Computed values

Q: What does rev-vdW-DF2 give for solid Ga(C9H19N)(C3HF6O)3 (C9H19N has SMILES CC1(C)CCCC(C)(C)N1, C3HF6O has SMILES [O-]C(C(F)(F)F)C(F)(F)F) (molecular crystal, space group P21/c, 4 formula units per primitive cell, hypothetical packing copied from the In analogue)?
A: The D_calc is 1.836 g/cm^3 and the unique-axis lattice constant is 11.098 Å.